Calculated properties

Calculations on the AlK<sub>6</sub>Na<sub>3</sub>Sb<sub>4</sub>(0001) surface [P6<sub>3</sub>/mmc] (half a layer of Sb termination above 3 K, from the bulk band edges) with r²SCAN+rVV10 yield an electron affinity (EA) of 1.62 eV.
With HSE06, we obtain for the (010) surface of Na2CN2 [C2/m] (ending in Na2CN2 over Na2CN2, from the bulk band edges) an electron affinity (EA) of 0.56 eV.
Calculations on the Cr<sub>2</sub>O<sub>14</sub>P<sub>4</sub>Sr(-112) surface [P-1] (O termination above half a layer of O and O, from the bulk band edges) with r²SCAN+U yield an electron affinity (EA) of 5.04 eV.
Calculations on the Ba<sub>2</sub>ClF<sub>7</sub>Ni<sub>2</sub>(100) surface [P2<sub>1</sub>/m] (2 F termination above 2 F and Ba, from the bulk band edges) with r²SCAN+U yield an electron affinity (EA) of 2.23 eV.
With HSE06, we obtain for the AuCsTe(011) surface [Pmma] (Te termination above Cs, from the bulk band edges) an electron affinity (EA) of 2.65 eV.
Calculations on the stannite-type CFTSe(101) surface (half a layer of Sn termination above Se, from the bulk band edges) with r²SCAN yield an electron affinity (EA) of 5.00 eV.
Calculations on the (010) surface of Mg2Co3O8 [P-1] (ending in O over O and Mg, from the bulk band edges) with HSE06 yield an electron affinity (EA) of 5.06 eV.
With HSE06, we obtain for the BiO<sub>6</sub>ScW(10-10) surface [P-31c] (Sc (out of ScW) termination above 2 O, 2 O, W (out of ScW) and 2 O, from the bulk band edges) an electron affinity (EA) of 2.55 eV.
Calculations on the (001) surface of MnSiO3 [Pbcn] (ending in O over SiO, from the bulk band edges) with r²SCAN+U yield an electron affinity (EA) of 3.14 eV.
Calculations on the BeCN<sub>2</sub>(310) surface [I-42d] (Be termination above N, from the bulk band edges) with HSE06 yield an electron affinity (EA) of 2.04 eV.
Calculations on the Ba<sub>3</sub>Lu<sub>4</sub>O<sub>9</sub>(10-11) surface [R3] (2 O termination above Ba, from the bulk band edges) with r²SCAN yield an electron affinity (EA) of 1.54 eV.
With HSE06, we obtain for the (110) facet of PZT 50/50 (Pb<sub>2</sub>ZrTiO<sub>6</sub>) [P4mm] (ZrTiO<sub>4</sub> termination above Pb<sub>2</sub>O<sub>2</sub>, from the bulk band edges) an electron affinity (EA) of 2.18 eV.
Calculations on the NdP<sub>2</sub>S<sub>7</sub>Tl(100) surface [P2<sub>1</sub>/c] (Tl termination above 2 S, from the bulk band edges) with HSE06 (remark: 4f levels left out) yield an electron affinity (EA) of 3.07 eV.
With HSE06, we obtain for the FMoO<sub>4</sub>Tb(10-2) surface [P2<sub>1</sub>/c] (O termination above F and 2 O, from the bulk band edges) (remark: 4f levels left out) an electron affinity (EA) of 3.60 eV.
Calculations on the As<sub>4</sub>HgMgSn<sub>2</sub>(110) surface [I-4] (HgSnAs<sub>2</sub> termination above MgSnAs<sub>2</sub>, from the bulk band edges) with HSE06 yield an electron affinity (EA) of 4.90 eV.
Calculations on the (001) surface of Ag2RhF5 [Cmcm] (ending in AgF2 over RhF, from the bulk band edges) with r²SCAN yield an electron affinity (EA) of 5.67 eV.
Calculations on the half-Heusler GdPtSb(110) surface (GdPtSb termination above GdPtSb, from the bulk band edges) with HSE06 yield an electron affinity (EA) of 2.94 eV.
With HSE06, we obtain for the BeHgS<sub>2</sub>(100) surface [Pna2<sub>1</sub>] (S termination above Hg, from the bulk band edges) an electron affinity (EA) of 3.98 eV.
Calculations on the (101) surface of C24H18CuN2O8 [P-1] (ending in NH (out of C5O2NH4) over C (out of C3OH), H (out of OH2) and C, from the bulk band edges) with r²SCAN+rVV10 yield an electron affinity (EA) of 4.00 eV.
With HSE06, we obtain for the OSi<sub>2</sub>Sr<sub>6</sub>(001) surface [P2<sub>1</sub>/c] (half a layer of O termination above 2 Sr, from the bulk band edges) an electron affinity (EA) of 2.07 eV.
With HSE06, we obtain for the ordered GaSb<sub>0.125</sub>As<sub>0.875</sub>(100) surface [F-43m] (half a layer of Ga termination above SbAs<sub>3</sub>, from the bulk band edges) an electron affinity (EA) of 3.93 eV.
With HSE06, we obtain for the Ca<sub>2</sub>O<sub>4</sub>Ti(100) surface [Pnma] (Ca termination above 2 O, from the bulk band edges) an electron affinity (EA) of -0.43 eV.
With r²SCAN+rVV10, we obtain for the C<sub>22</sub>H<sub>20</sub>CuN<sub>4</sub>O<sub>6</sub>(110) surface [P-1] (H (out of C<sub>2</sub>H) termination above 2 H (out of C<sub>2</sub>H<sub>3</sub>), C (out of CH<sub>2</sub>), H (out of OH<sub>2</sub>), OH (out of OH<sub>2</sub>), C, C, H, O, 2 H (out of CH<sub>2</sub>), C<sub>2</sub>H (out of C<sub>2</sub>H<sub>3</sub>), C<sub>2</sub>H, 2 C (out of C<sub>2</sub>H) and CN, from the bulk band edges) an electron affinity (EA) of 3.48 eV.
Calculations on the (0 0 1) Dy$_{2}$CoS$_{2}$O$_{14}$Te$_{2}$ surface [P$\bar{1}$, No. 2] (Dy termination above O, from the bulk band edges) with HSE06 (remark: 4f levels left out) yield an electron affinity (EA) of 2.80 eV.